LAK on r²SCAN geometries run on tetragonal SnO₂ (P42/mnm) with 2.08% of the O atoms replaced by F (1.1×10²¹ cm⁻³), periodic array of neutral dopants, at the undoped r2SCAN lattice, no spin-orbit coupling (remark: the same calculation in HSE06 missed its lab check) finished: rise of the absorption edge (undoped host with as many electrons in rigid bands) = 1.445 eV, optical effective mass (undoped host with as many electrons in rigid bands) = 0.408 m_e, unscreened plasma energy (undoped host with as many electrons in rigid bands) = 1.97 eV
r2SCAN run on InGaZnO₄ (space group R3m) with 6.25% Zr substitution on the In sublattice (7.7×10²⁰ cm⁻³), crystal with Ga and Zn in separate layers, periodic array of neutral dopants, at the undoped r2SCAN lattice, no spin-orbit coupling (remark: the same calculation in HSE06 missed its lab check) finished: rise of the absorption edge (undoped host with as many electrons in rigid bands) = 1.005 eV, optical effective mass (undoped host with as many electrons in rigid bands) = 0.391 m_e, unscreened plasma energy (undoped host with as many electrons in rigid bands) = 1.64 eV
LAK on r²SCAN geometries run on heavily doped GaAs (F-43m) with 1.56% substitution of Ga by Sn ([Sn] = 3.4×10²⁰ cm⁻³), periodic array of neutral dopants, at the undoped r2SCAN lattice, no spin-orbit coupling (remark: the same calculation in HSE06 missed its lab check; the sampled k-points may miss some valleys) finished: rise of the absorption edge (undoped host with as many electrons in jellium) = 0.520 eV, optical effective mass (undoped host with as many electrons in jellium) = 0.190 m_e, unscreened plasma energy (undoped host with as many electrons in jellium) = 1.58 eV
HSE06 on r²SCAN geometries run on In2O3 (Ia-3) with Ti on 3.12% of the In sites (9.5×10²⁰ cm⁻³), periodic array of neutral dopants, site beside 6 O, at the undoped r2SCAN lattice, site symmetry 2, no spin-orbit coupling (remark: this method missed its lab check; another form is close in energy, and other methods may prefer it) finished: rise of the absorption edge (undoped host with as many electrons in rigid bands) = 1.213 eV, optical effective mass (undoped host with as many electrons in rigid bands) = 0.375 m_e, unscreened plasma energy (undoped host with as many electrons in rigid bands) = 1.87 eV
r2SCAN run on heavily germanium-doped InP (F-43m, 1.2×10²¹ dopant atoms/cm³ on 6.25% of the phosphorus sites), periodic array of neutral dopants, at the undoped r2SCAN+rVV10 lattice, no spin-orbit coupling (remark: the same calculation in HSE06 missed its lab check) finished: rise of the absorption edge = 0.327 eV
r2SCAN run on Nb-doped SnO₂ (P42/mnm, 2.08% of Sn sites substituted, 5.7×10²⁰ cm⁻³), periodic array of neutral dopants, at the undoped r2SCAN lattice, no spin-orbit coupling (remark: the same calculation in HSE06 missed its lab check; dopant states pin the Fermi level, so the carrier count is an estimate) finished: rise of the absorption edge (undoped host with as many electrons in rigid bands) = 0.956 eV, optical effective mass (undoped host with as many electrons in rigid bands) = 0.335 m_e, unscreened plasma energy (undoped host with as many electrons in rigid bands) = 1.44 eV
TASK on r²SCAN geometries run on InAs (F-43m) with Sn on 6.25% of the In sites (1.1×10²¹ cm⁻³), periodic array of neutral dopants, at the undoped r2SCAN+rVV10 lattice, no spin-orbit coupling (remark: the same calculation in HSE06 missed its lab check; the sampled k-points may miss some valleys) finished: rise of the absorption edge (undoped host with as many electrons in jellium) = 1.499 eV, optical effective mass (undoped host with as many electrons in jellium) = 0.272 m_e, unscreened plasma energy (undoped host with as many electrons in jellium) = 2.38 eV
LAK on r²SCAN geometries run on SnO2 (P42/mnm) with Cl on 1.04% of the O sites (5.7×10²⁰ cm⁻³), periodic array of neutral dopants, at the undoped r2SCAN lattice, site symmetry mm2, no spin-orbit coupling (remark: the same calculation in HSE06 missed its lab check; another form is close in energy, and other methods may prefer it) finished: rise of the absorption edge (undoped host with as many electrons in rigid bands) = 0.990 eV, optical effective mass (undoped host with as many electrons in rigid bands) = 0.350 m_e, unscreened plasma energy (undoped host with as many electrons in rigid bands) = 1.50 eV
r2SCAN run on GaN:Ge (P63mc, [Ge] = 2.7×10²¹ cm⁻³, 6.25% of Ga sites), periodic array of neutral dopants, at the undoped r2SCAN lattice, no spin-orbit coupling (remark: the same calculation in HSE06 missed its lab check) finished: rise of the absorption edge (undoped host with as many electrons in rigid bands) = 2.209 eV, optical effective mass (undoped host with as many electrons in rigid bands) = 0.638 m_e, unscreened plasma energy (undoped host with as many electrons in rigid bands) = 2.44 eV
TASK on r²SCAN geometries run on InGaZnO₄ (R3m) containing 3.1×10²¹ cm⁻³ of Sn_Ga defects (25% of Ga sites), crystal with Ga and Zn in separate layers, periodic array of neutral dopants, at the undoped r2SCAN lattice, no spin-orbit coupling (remark: the same calculation in HSE06 missed its lab check) finished: rise of the absorption edge (undoped host with as many electrons in rigid bands) = 1.906 eV, optical effective mass (undoped host with as many electrons in rigid bands) = 0.655 m_e, unscreened plasma energy (undoped host with as many electrons in rigid bands) = 2.54 eV
TASK on r²SCAN geometries run on heavily doped InAs (F-43m) with 3.7% substitution of As by Te ([Te] = 6.6×10²⁰ cm⁻³), periodic array of neutral dopants, at the undoped r2SCAN+rVV10 lattice, no spin-orbit coupling (remark: the same calculation in HSE06 missed its lab check) finished: rise of the absorption edge (undoped host with as many electrons in rigid bands) = 1.403 eV, optical effective mass (undoped host with as many electrons in rigid bands) = 0.264 m_e, unscreened plasma energy (undoped host with as many electrons in rigid bands) = 1.85 eV
r2SCAN run on InP (F-43m) with Be on 1.56% of the In sites (3.1×10²⁰ cm⁻³), periodic array of neutral dopants, at the undoped r2SCAN+rVV10 lattice, no spin-orbit coupling (remark: the same calculation in HSE06 missed its lab check) finished: rise of the absorption edge (undoped host with as many holes in rigid bands) = 0.214 eV, optical effective mass (undoped host with as many holes in rigid bands) = 0.496 m_e, unscreened plasma energy (undoped host with as many holes in rigid bands) = 0.923 eV
TASK on r²SCAN geometries run on InGaZnO₄ (space group R3m) with 6.25% Hf substitution on the Ga sublattice (7.7×10²⁰ cm⁻³), crystal with Ga and Zn in separate layers, periodic array of neutral dopants, at the undoped r2SCAN lattice, no spin-orbit coupling (remark: the same calculation in HSE06 missed its lab check) finished: rise of the absorption edge (undoped host with as many electrons in rigid bands) = 0.922 eV, optical effective mass (undoped host with as many electrons in rigid bands) = 0.402 m_e, unscreened plasma energy (undoped host with as many electrons in rigid bands) = 1.62 eV
HSE06 on r²SCAN geometries run on heavily doped InAs (F-43m) with 3.7% substitution of As by Si ([Si] = 6.6×10²⁰ cm⁻³), periodic array of neutral dopants, at the undoped r2SCAN+rVV10 lattice, no spin-orbit coupling (remark: this method missed its lab check) finished: rise of the absorption edge = 0.379 eV, optical effective mass of the holes = 0.453 m_e, unscreened plasma energy = 1.42 eV
r2SCAN run on heavily doped InP (F-43m) with 3.7% substitution of P by Se ([Se] = 7.3×10²⁰ cm⁻³), periodic array of neutral dopants, at the undoped r2SCAN+rVV10 lattice, no spin-orbit coupling (remark: the same calculation in HSE06 missed its lab check) finished: rise of the absorption edge (undoped host with as many electrons in rigid bands) = 1.036 eV, optical effective mass (undoped host with as many electrons in rigid bands) = 0.276 m_e, unscreened plasma energy (undoped host with as many electrons in rigid bands) = 1.90 eV
TASK on r²SCAN geometries run on InGaZnO₄ (R3m) containing 1.4×10²¹ cm⁻³ of Ta_Ga defects (11.1% of Ga sites), crystal with Ga and Zn in separate layers, periodic array of neutral dopants, at the undoped r2SCAN lattice, no spin-orbit coupling (remark: the same calculation in HSE06 missed its lab check) finished: rise of the absorption edge (undoped host with as many electrons in rigid bands) = 1.798 eV, optical effective mass (undoped host with as many electrons in rigid bands) = 0.639 m_e, unscreened plasma energy (undoped host with as many electrons in rigid bands) = 2.43 eV
HSE06 on r²SCAN geometries run on 1.85 at.% Ga-substituted Ge (Fd-3m, impurity density 8.1×10²⁰ cm⁻³), periodic array of neutral dopants, at the undoped r2SCAN lattice, no spin-orbit coupling, conduction band edge taken at L (remark: this method missed its lab check) finished: rise of the absorption edge (undoped host with as many holes in jellium) = 0.656 eV, optical effective mass (undoped host with as many holes in jellium) = 0.293 m_e, unscreened plasma energy (undoped host with as many holes in jellium) = 1.95 eV
TASK on r²SCAN+rVV10 geometries run on 2H-MoTe₂ (P63/mmc) substitutionally doped with arsenic to 5.4×10²⁰ cm⁻³ (2.08% of the tellurium sites), bulk layered crystal, periodic array of neutral dopants, at the undoped r2SCAN+rVV10 lattice, no spin-orbit coupling (remark: the same calculation in HSE06 missed its lab check) finished: rise of the absorption edge (undoped host with as many holes in rigid bands) = 0.100 eV, optical effective mass (undoped host with as many holes in rigid bands) = 1.13 m_e, unscreened plasma energy (undoped host with as many holes in rigid bands) = 0.813 eV
r2SCAN run on heavily doped GaAs (F-43m) with 1.56% substitution of Ga by Mg ([Mg] = 3.4×10²⁰ cm⁻³), periodic array of neutral dopants, at the undoped r2SCAN lattice, no spin-orbit coupling (remark: the same calculation in HSE06 missed its lab check) finished: rise of the absorption edge (undoped host with as many holes in rigid bands) = 0.284 eV, optical effective mass (undoped host with as many holes in rigid bands) = 0.396 m_e, unscreened plasma energy (undoped host with as many holes in rigid bands) = 1.09 eV
LAK on r²SCAN geometries run on InP (F-43m) with Si on 3.7% of the P sites (7.3×10²⁰ cm⁻³), periodic array of neutral dopants, at the undoped r2SCAN+rVV10 lattice, no spin-orbit coupling (remark: the same calculation in HSE06 missed its lab check) finished: rise of the absorption edge = 0.210 eV, optical effective mass of the holes = 0.570 m_e, unscreened plasma energy = 1.33 eV
TASK on r²SCAN geometries run on heavily doped InAs (F-43m) with 1.56% substitution of As by Te ([Te] = 2.8×10²⁰ cm⁻³), periodic array of neutral dopants, at the undoped r2SCAN+rVV10 lattice, no spin-orbit coupling (remark: the same calculation in HSE06 missed its lab check; the sampled k-points may miss some valleys) finished: rise of the absorption edge (undoped host with as many electrons in jellium) = 1.221 eV, optical effective mass (undoped host with as many electrons in jellium) = 0.255 m_e, unscreened plasma energy (undoped host with as many electrons in jellium) = 1.23 eV
HSE06 on r²SCAN geometries run on GaAs (F-43m) with Be on 3.12% of the Ga sites (6.9×10²⁰ cm⁻³), periodic array of neutral dopants, at the undoped r2SCAN lattice, no spin-orbit coupling (remark: this method missed its lab check) finished: rise of the absorption edge (undoped host with as many holes in rigid bands) = 0.437 eV, optical effective mass (undoped host with as many holes in rigid bands) = 0.403 m_e, unscreened plasma energy (undoped host with as many holes in rigid bands) = 1.53 eV
TASK on r²SCAN geometries run on heavily doped GaAs (F-43m) with 3.12% substitution of Ga by Cd ([Cd] = 6.9×10²⁰ cm⁻³), periodic array of neutral dopants, at the undoped r2SCAN lattice, no spin-orbit coupling (remark: the same calculation in HSE06 missed its lab check) finished: rise of the absorption edge = 0.332 eV, optical effective mass of the holes = 0.410 m_e, unscreened plasma energy = 1.52 eV
LAK on r²SCAN geometries run on InGaZnO₄ (R3m) containing 3.1×10²¹ cm⁻³ of Zr_Ga defects (25% of Ga sites), crystal with Ga and Zn in separate layers, periodic array of neutral dopants, at the undoped r2SCAN lattice, no spin-orbit coupling (remark: the same calculation in HSE06 missed its lab check) finished: rise of the absorption edge (undoped host with as many electrons in rigid bands) = 1.960 eV, optical effective mass (undoped host with as many electrons in rigid bands) = 0.646 m_e, unscreened plasma energy (undoped host with as many electrons in rigid bands) = 2.56 eV
LAK on r²SCAN geometries run on heavily doped InP (F-43m) with 3.12% substitution of P by Si ([Si] = 6.1×10²⁰ cm⁻³), periodic array of neutral dopants, at the undoped r2SCAN+rVV10 lattice, no spin-orbit coupling (remark: the same calculation in HSE06 missed its lab check) finished: rise of the absorption edge = 0.219 eV, optical effective mass of the holes = 0.557 m_e, unscreened plasma energy = 1.23 eV
TASK on r²SCAN geometries run on ZnO (space group P6_3mc) doped with 8.8×10²⁰ cm⁻³ of Si replacing 2.08% of the Zn atoms, periodic array of neutral dopants, at the undoped r2SCAN lattice, no spin-orbit coupling (remark: the same calculation in HSE06 missed its lab check) finished: rise of the absorption edge (undoped host with as many electrons in rigid bands) = 1.584 eV, optical effective mass (undoped host with as many electrons in rigid bands) = 0.506 m_e, unscreened plasma energy (undoped host with as many electrons in rigid bands) = 2.19 eV
LAK on r²SCAN geometries run on heavily zinc-doped GaAs (F-43m, 1.4×10²¹ dopant atoms/cm³ on 6.25% of the gallium sites), periodic array of neutral dopants, at the undoped r2SCAN lattice, no spin-orbit coupling (remark: the same calculation in HSE06 missed its lab check) finished: rise of the absorption edge (undoped host with as many holes in rigid bands) = 0.627 eV, optical effective mass (undoped host with as many holes in rigid bands) = 0.453 m_e, unscreened plasma energy (undoped host with as many holes in rigid bands) = 2.05 eV
TASK on r²SCAN geometries run on InAs (F-43m) with Be on 1.56% of the In sites (2.8×10²⁰ cm⁻³), periodic array of neutral dopants, at the undoped r2SCAN+rVV10 lattice, no spin-orbit coupling (remark: the same calculation in HSE06 missed its lab check) finished: rise of the absorption edge (undoped host with as many holes in rigid bands) = 0.245 eV, optical effective mass (undoped host with as many holes in rigid bands) = 0.451 m_e, unscreened plasma energy (undoped host with as many holes in rigid bands) = 0.922 eV
TASK on r²SCAN geometries run on H-doped SnO₂ (P42/mnm, 1.04% of O sites substituted, 5.7×10²⁰ cm⁻³), periodic array of neutral dopants, at the undoped r2SCAN lattice, no spin-orbit coupling (remark: the same calculation in HSE06 missed its lab check) finished: rise of the absorption edge (undoped host with as many electrons in rigid bands) = 0.956 eV, optical effective mass (undoped host with as many electrons in rigid bands) = 0.358 m_e, unscreened plasma energy (undoped host with as many electrons in rigid bands) = 1.49 eV
TASK on r²SCAN geometries run on InGaZnO4 (R3m) with F on 1.56% of the O sites (7.7×10²⁰ cm⁻³), crystal with Ga and Zn in separate layers, periodic array of neutral dopants, site beside 1 Ga and 3 Zn, at the undoped r2SCAN lattice, site symmetry 3m, no spin-orbit coupling (remark: the same calculation in HSE06 missed its lab check; another form is close in energy, and other methods may prefer it) finished: rise of the absorption edge (undoped host with as many electrons in rigid bands) = 0.922 eV, optical effective mass (undoped host with as many electrons in rigid bands) = 0.402 m_e, unscreened plasma energy (undoped host with as many electrons in rigid bands) = 1.62 eV
TASK on r²SCAN geometries run on heavily doped GaAs (F-43m) with 3.7% substitution of Ga by Si ([Si] = 8.1×10²⁰ cm⁻³), periodic array of neutral dopants, at the undoped r2SCAN lattice, no spin-orbit coupling (remark: the same calculation in HSE06 missed its lab check) finished: rise of the absorption edge (undoped host with as many electrons in rigid bands) = 0.763 eV, optical effective mass (undoped host with as many electrons in rigid bands) = 0.214 m_e, unscreened plasma energy (undoped host with as many electrons in rigid bands) = 2.29 eV
r2SCAN run on heavily beryllium-doped InP (F-43m, 1.2×10²¹ dopant atoms/cm³ on 6.25% of the indium sites), periodic array of neutral dopants, at the undoped r2SCAN+rVV10 lattice, no spin-orbit coupling (remark: the same calculation in HSE06 missed its lab check) finished: rise of the absorption edge = 0.533 eV, optical effective mass of the holes = 0.562 m_e, unscreened plasma energy = 1.74 eV